Simulation summary

Crystal	Space group	System	Theory	Lattice thermal conductivity (κl) along [100] [W/mK]	Lattice thermal conductivity along the b axis [W/mK]	κ_lat (c axis) [W/mK]
Zn3Ga2Se6	R3	at 600 K	r²SCAN	2.7	2.7	3.2